Computed values

* Mg2Zn6S7Se [P3m1], Cl substituting for S (site 4 of 7), 1 in 21: PBEsol substitution energy E_sub 1.61 eV
* Al4InRh5 [P4/mmm], Tl substituting for Al (site 1 of 2), sublattice concentration 1/16: OFR2 (remark: doubtful: it includes the strain energy of another functional's geometry) substitution energy E_sub 3.43 eV
* Co3Si [P6_3/mmc], Ti substituting for Co, sublattice concentration 1/18: HSE06 substitution energy E_sub -1.78 eV
* Pd3S [Cmcm], Br substituting for S, sublattice concentration 1/8: r2SCAN substitution energy E_sub 1.77 eV
* Bi2Sb4Se3Te6 [P3m1], Pb substituting for Bi (next to 6 Te), sublattice concentration 1/6: HSE06+D3(BJ) (remark: doubtful: it includes the strain energy of another functional's geometry) substitution energy E_sub 0.21 eV
* Sn3Pd12Mo [P4/mmm], Pb substituting for Sn (site 1 of 2), sublattice concentration 1/6: LDA (remark: doubtful: it includes the strain energy of another functional's geometry) substitution energy E_sub 1.02 eV
* TaW3Mo3N7 [Cm], Nb substituting for Mo (site 1 of 3), 1 in 9: MACE-MPA-0 (machine-learned potential) substitution energy E_sub -1.08 eV
* Sr2Pd4InAs3 [C222], Cd substituting for Pd (site 1 of 3), 1 in 12: HSE06 substitution energy E_sub 0.66 eV
* AgCsCl3 [I4/mmm], K substituting for Cs, sublattice concentration 1/6: MACE-MPA-0 (machine-learned potential) substitution energy E_sub 0.33 eV
* GaIn5P2Sb4 [Pmm2], Mg substituting for In (site 4 of 5), sublattice concentration 1/10: SevenNet-l3i5 (machine-learned potential) substitution energy E_sub -0.47 eV
* Rh2CaBaGe2 [P4mm], As substituting for Ge (site 2 of 2), sublattice concentration 1/8: PBEsol substitution energy E_sub -0.37 eV
* GeS2 [P4_2/nmc], Ru substituting for Ge, sublattice concentration 1/8: r2SCAN+rVV10 (remark: doubtful: it includes the strain energy of another functional's geometry) substitution energy E_sub 1.62 eV